PBEsol predicts that N at the grain boundary of a Σ7 (321)[-111] symmetric tilt bicrystal of fcc Ir (solute coverage 1.21 atoms/nm²) (remark: the same calculation in r2SCAN missed its lab check) has a segregation energy at the most stable site, relative to the most stable site in bulk Ir (negative = bound) of -1.25 eV.